Computed values

r2SCAN run on calcium tungsten nitride Ca3W2N6 (space group #139), (101) slab, 3.8 Å slab finished: IP = 4.80 eV
PET-OMAD-S (machine-learned potential) run on zirconium tantalum antimonide Zr5TaSb2 (space group #15), Sb_Ta (q = 0), 32-atom simulation cell, with respect to the elemental phases finished: formation energy E_f = -2.05 eV
PBEsol+D3 run on Ca4H7F (space group P-43m) finished: electron effective mass m* = 0.50 m_0
HSE12s run on tantalum vanadium silicide TaVSi (space group #62), (001) slab, 15.7 Å slab finished: calculated band gap = 0.00 eV
HSE06 run on SrSn2Te3 (space group P-3m1), (11-20) surface, 9.0 Å film finished: calculated lowest direct band-gap energy E_dir = 1.852 eV
r2SCAN run on InGa2P2Sb(010) surface (space group #8), 6.2 Å slab finished: electron affinity χ = 4.68 eV
PBEsol run on CuTiGe (space group Pnma), As substituting for Ge, 25% As finished: DOS near E_F (about ±0.4 eV) = 0.640 states/eV per atom
r2SCAN+D3(BJ) run on Cd5ZnSTe5 (space group #156), In_Cd (site 4 of 5), site fraction 1/15 (remark: doubtful: the moment doesn't fit the electron count, so bands are partly filled on this k-mesh) finished: total spin moment m_s of the cell = 0.778 μ_B, maximum site-projected spin moment = 0.204 μ_B
r2SCAN run on intermetallic PdNi2Sn4 (space group #12) finished: cell length a = 12.48 Å, b lattice parameter = 4.125 Å, lattice constant c = 5.264 Å, density ρ = 8.850 g/cm3, nearest-neighbor distance averaged over all atoms = 2.664 Å, conventional unit cell angle β = 104.7 deg
HSEsol run on intermetallic Hf2Co2In(100) surface (space group #127), 3.5 Å slab finished: work function Φ = 3.55 eV
PET-OMAD-S (machine-learned potential) run on lanthanum gold arsenide LaAuAs (space group #156), (11-20) slab, 4.4 Å slab finished: E_surf = 0.85 J/m2
SevenNet-l3i5 (machine-learned potential) run on ScPO4 (space group #63) finished: VRH shear modulus G = 55.96 GPa, Young's modulus E in the Hill approximation = 138.3 GPa, isotropic Poisson ratio (VRH) = 0.236, polycrystalline longitudinal elastic wave velocity v_l = 7.153 km s⁻¹, transverse wave speed c_T in a polycrystalline solid = 4.206 km s⁻¹, elastic-constant Debye temperature T_D = 602.2 K
TM run on intermetallic LaIr3Ni2 (space group #191), Pd_Ni, site fraction 1/12 (remark: doubtful: it includes the strain energy of another functional's geometry) finished: substitution energy E_sub = 0.27 eV
PBEsol run on Co5CuAl6 (space group Cmmm), Mn substituting for Co (site 3 of 3), 10% Mn finished: DOS near E_F (about ±0.4 eV) = 0.564 states/eV per atom, degree of spin polarisation around E_F = 2.98 %, maximum site-projected spin moment = 0.144 μ_B
PBEsol run on intermetallic HfZr2 (space group #191), Zr_Hf (q = 0), 36-atom supercell finished: DOS near E_F (about ±0.4 eV) = 0.911 states/eV per atom
LDA run on 4H-SnS2, Bi_S (site 2 of 2), site fraction 1/16 finished: calculated energy gap between occupied and unoccupied states = 0.000 eV
PBEsol run on intermetallic Ti3Co2Cu(10-10) surface (space group #164), 7.2 Å slab finished: calculated band gap = 0.00 eV
HSE06 run on NbW3Mo2 (space group Imma), (010) surface, 9.5 Å film finished: work function Φ = 4.16 eV
WC run on hafnium ruthenium platinum silicide HfRuPtSi2 (space group #119), (100) slab, 3.9 Å slab (remark: doubtful: it includes the strain energy of another functional's geometry) finished: E_surf = 2.10 J/m2
TM run on kesterite Cu2ZnSnS4, Sc_Sn, site fraction 1/4 (remark: doubtful: it includes the strain energy of another functional's geometry) finished: substitution energy E_sub = -2.61 eV
HSE06 run on L12 FePd3 finished: DOS near E_F (about ±0.4 eV) = 0.365 states/eV per atom, degree of spin polarisation around E_F = -39.78 %, maximum site-projected spin moment = 3.846 μ_B; vs experiment: ordered moment = 2.7 μB (Cu3Au type, for Fe)
PBEsol+DMFT run on lithium manganese fluoride Li2MnF5 (space group #15), Li_i (q = 0), 32-atom supercell finished: largest persistent d-electron local moment in the paramagnet = 4.895 μ_B, maximum equal-time d-shell moment = 4.905 μ_B
HSE06 run on Cs4Pd2Te3Se (space group #6) finished: average distance from Te to its 2 nearest neighbors = 2.646 Å, average distance from Se to its 2 nearest neighbors = 2.549 Å
SCAN+rVV10 run on Bi5SbSe3Te6 (space group #8), freestanding sheet, 1L nanosheet (remark: doubtful: it includes the strain energy of another functional's geometry) finished: heat of formation = -0.14 eV atom⁻¹